1. tetragonal Mn1 Ta2 (I4/mmm), (001) slab, 9.7 Å film: DFT-r2SCAN density of states within about 0.2 eV of the Fermi level 0.917 states/eV per atom
2. tetragonal As1 Bi1 La1 Ni2 (P4/nmm), (100) slab, 6.6 Å film: DFT (LDA) (remark: doubtful) density of states within about 0.2 eV of the Fermi level 0.662 states/eV per atom
3. Au4 Ga2 In1, (10-11)-oriented film, about 11 Å thick (on the ordered crystal's own axes): DFT-HSE06 density of states within about 0.2 eV of the Fermi level 0.266 states/eV per atom
4. Ba5Mg4Ga (P4/mmm), (110) surface, 8.8 Å film: DFT (LDA) density of states within about 0.2 eV of the Fermi level 1.096 states/eV per atom
5. B19′ TiPd, (010) slab, 11.3 Å film: DFT-HSE06 density of states within about 0.2 eV of the Fermi level 0.792 states/eV per atom
6. orthorhombic B4 Nb3 (Immm), (010) slab, 4.9 Å film: DFT-PBEsol density of states within about 0.2 eV of the Fermi level 0.715 states/eV per atom
7. monoclinic Pd8 Pt2 Sn1 (C2/m), (001) slab, 17.8 Å film: DFT-HSE06 density of states within about 0.2 eV of the Fermi level 0.775 states/eV per atom
8. VSn2Se6 (R-3): DFT (LDA) (remark: doubtful: the cells may differ in a second way, such as a distortion that only some of them made, so their differences needn't come from the stated change) density of states within about 0.2 eV of the Fermi level 0.505 states/eV per atom
9. orthorhombic S4 Sn1 W1 (Pmmn), 2D form, 3 layers: r2SCAN+rVV10+SOC density of states within about 0.2 eV of the Fermi level 0.254 states/eV per atom
10. tetragonal Al2 Co3 Ga1 (P4/mmm): DFT-PBEsol density of states within about 0.2 eV of the Fermi level 0.556 states/eV per atom, shear modulus (Hill average) 109.1 GPa, Young's modulus (Hill average) 276.2 GPa, elastic constant C11 291.7 GPa, elastic constant C12 150.8 GPa, elastic constant C13 147.5 GPa
11. Pt3Te2 (R32), (10-11) surface, 14.1 Å film: DFT-HSE06 density of states within about 0.2 eV of the Fermi level 0.322 states/eV per atom
12. hexagonal Cu4 Sc3 Si2 (P-62m), (10-10) slab, 16.4 Å film: DFT-r2SCAN density of states within about 0.2 eV of the Fermi level 0.493 states/eV per atom
13. orthorhombic Ag2 In1 (Cmcm), (001) slab, 7.2 Å film: DFT-PBEsol (remark: doubtful) density of states within about 0.2 eV of the Fermi level 0.482 states/eV per atom
14. orthorhombic Bi1 Ni1 (Cmcm), (100) slab, 9.2 Å film: DFT (LDA) (remark: doubtful) density of states within about 0.2 eV of the Fermi level 0.630 states/eV per atom
15. B1 NpSb: DFT-HSE06 density of states within about 0.2 eV of the Fermi level 0.818 states/eV per atom, spin polarisation near the Fermi level 80.86 %, largest spin moment on one atom 3.561 μB; vs experiment: ordered moment = 2.5 μB (NaCl type, for Np)
16. tetragonal Co3 Mn1 (I4/mmm), (100) slab, 6.9 Å film: DFT-r2SCAN density of states within about 0.2 eV of the Fermi level 0.744 states/eV per atom, spin polarisation near the Fermi level -47.32 %, largest spin moment on one atom 3.892 μB